Simulation summary

compound  symmetry  functional  density of states within about 0.4 eV of the Fermi level [states/eV per atom]
Pt6CoIrSi8  Cm  MS2  0.240